{"compound": "Sr₄CaTe₅", "space_group": "I4/mmm", "system": "neutral tellurium vacancy defect (VTe) (next to 6 Sr), 30-atom cell, from the pure elements", "method": "HSE06 hybrid DFT", "remark": "doubtful: it includes the strain energy of another functional's geometry", "defect formation enthalpy ΔH_f [eV]": 4.4}
{"compound": "Ta₇Mo", "space_group": "P1̄", "system": "neutral carbon in an interstitial position (Cᵢ), 32-atom cell, Ta-rich", "method": "PET-MAD-S 1.6 (machine-learned potential)", "defect formation enthalpy ΔH_f [eV]": -1.4}
{"compound": "TiAuZnGa", "space_group": "Pmmm", "system": "neutral gold vacancy defect (VAu), 32-atom cell, from the pure elements", "method": "PET-OMAD-S (machine-learned potential)", "defect formation enthalpy ΔH_f [eV]": 1.6}
{"compound": "Ti₄SnBiN₂", "space_group": "P6̄m2", "system": "neutral titanium vacancy defect (VTi) (site 1 of 2), 32-atom cell, from the pure elements", "method": "r2SCAN meta-GGA", "remark": "doubtful", "defect formation enthalpy ΔH_f [eV]": 1.7}